Simulation summary

With DD-PBE0 on HSE06 geometries, we obtain for W in an interstitial position in hexagonal GaN (charge +2, spin 1, about Cs symmetry, nucleus: Ga with 4 N at 1.89 to 2.05 Å and 1 Ga at 2.62 Å, 3.25 Å from the atom with the most spin, mean of 2 alike) (remark: the isotropic part lacks core polarization) an isotropic hf interaction constant a of ⁶⁹Ga of 34.1 MHz and a ⁶⁹Ga anisotropic hyperfine parameter b (A∥ = a + 2b) of 1.60 MHz.